We ran r2SCAN+rVV10 on K<sub>5</sub>As<sub>4</sub> (space group P1, no. 1) and found that its cell volume per atom is 34.8 Å^3/atom.
We ran r2SCAN on CaPd<sub>4</sub>Al (space group P4/mmm, no. 123) and found that its cell volume per atom is 16.1 Å^3/atom.